First-principles data

| crystal | space group | functional | result |
|---|---|---|---|
| PbB2TeO6 | R-3, No. 148 | HSE06 | calculated bandgap energy 3.39 eV |
| H-Si-Si(O)(O)-H dimer configuration at a strain of −0.5% | - | Quantum ESPRESSO (PBE, equivalent core) | Si 2p binding energy shift of the right atom 2.52 eV |
| Ba3SiO5 | I4/mcm | PBEsol | theoretical density 5.91 g cm⁻³ |
| InAsO4 (indium orthoarsenate) | I41/amd, No. 141 | r2SCAN+rVV10 | theoretical density 5.87 g cm⁻³; cohesive energy of the solid 4.47 eV atom⁻¹ |